Q: What does HSE06 give for CsGaO2 (Fd-3m)?
A: The theoretical band gap is 4.79 eV.